Compound & Space group & System & Theory & Result \\
\hline
USn & Pm$\bar{3}$m, No. 221 & - & HSE & magnetization M 1.75 μ_B/atom \\
LaCu$_2$BiO$_2$S$_2$ & Cmm2, No. 35 & - & M05 & theoretical band gap E$_g$ 3.11 eV \\
CSe$_2$ & Cmce, No. 64 & 1 GPa & PET-OMat-S+D3(BJ) (machine-learned potential) & volume 25.5 A^3/atom \\
Er$_3$Co$_2$Zn & P4/mmm, No. 123 & - & PET-OMat-S (machine-learned potential) & shear modulus (VRH average) 33.14 GPa; isotropic Young's modulus in the Voigt–Reuss–Hill (VRH) scheme 86.43 GPa; elastic constant C$_{11}$ 128.8 GPa; elastic constant C$_{12}$ 53.06 GPa; elastic constant C$_{13}$ 54.86 GPa; elastic constant C$_{33}$ 88.89 GPa \\